First-principles data

| Formula | Symmetry | System | Theory | Remark | dNN(Zn–P) at q = +1 [angstrom] |
|---|---|---|---|---|---|
| zinc-blende gallium phosphide | #216 | interstitial Zn atom | r²SCAN | this charge state isn't settled | 2.39 |